First-principles data

α-cristobalite SiO2(101) with 4.9 single silanols per nm², band of the antisymmetric C-H stretch of CH3 bonded to N (the lower in wavenumber of 2 such; 5 modes per cell) at the reacting site after the step La-O-H* + Hf(NMe2)4 → La-O-Hf(NMe2)3* + HNMe2 (earlier: LaCp3 binds at O-H and loses Cp as CpH, then H2O replaces the grafted group's Cp with OH, releasing CpH (twice)), 1.6 nm² cell
functional: rev-vdW-DF2
remark: other bonds also changed, which the equation doesn't show; the product may have lower forms
mean length of the bonds involved in the stretch: 1.111 Å

H–Si(111) (one Si–H bond per surface Si), band of the N-C stretch of CH2 bonded to C and N (mixed with the N-C stretch of CH3 bonded to N; 3 modes per cell) at the reacting site after the step Si-H* + Hf(NEtMe)4 → Si-Hf(NEtMe)3* + HNEtMe, A_cell = 1.2 nm²
functional: rev-vdW-DF2
remark: the product may have lower forms
mean length of the bonds involved in the stretch: 1.460 Å